Computed values

1. ordered GaTe0.5S0.5 (space group P-6m2, no. 187), P3m1-ordered, unlike-pair fraction 0%: MS2 (remark: doubtful: it includes the strain energy of another functional's geometry) energy relative to the P63mc ordering 0.227 meV per atom
2. HfTiAsSb (space group P3m1, no. 156), P3m1-ordered, unlike-pair fraction 38%: HSE06 (remark: doubtful: it includes the strain energy of another functional's geometry) energy relative to the P63mc ordering -114.6 meV per atom
3. SbSeBr (space group P3m1, no. 156), P3m1-ordered, unlike-pair fraction 12%: LDA (remark: doubtful: it includes the strain energy of another functional's geometry) energy relative to the P63mc ordering 146.3 meV per atom
4. GaAl2Sb3 (space group P3m1), P3m1 order with 17% unlike pairs: r2SCANh (remark: doubtful: it includes the strain energy of another functional's geometry) energy relative to the P63mc ordering -0.864 meV per atom
5. TaTiPtAl3 (space group P-3m1, no. 164), P-3m1-ordered, unlike-pair fraction 62%: HSE06 (remark: doubtful: it includes the strain energy of another functional's geometry) energy relative to the P63mc ordering -12.80 meV per atom
6. ordered GaSb0.25As0.75 (space group Pm, no. 6): HSE06 energy relative to the P63mc ordering 5.962 meV per atom
7. ordered GaTe0.5Se0.5 (space group P-3m1, no. 164), P-3m1-ordered, unlike-pair fraction 17%: LDA energy relative to the P63mc ordering -0.036 meV per atom